Simulation summary

When NbMo₃S₈ (Pm, No. 6) is calculated with PBE+D3(BJ), the volumetric mass density is 4.967 g cm⁻³, the average distance from each atom to its closest neighbor is 2.419 Å, the lattice parameter a is 5.645 Å, the cell parameter along the b axis is 3.203 Å, the lattice constant c is 11.90 Å and the β (conventional cell) is 98.19 °.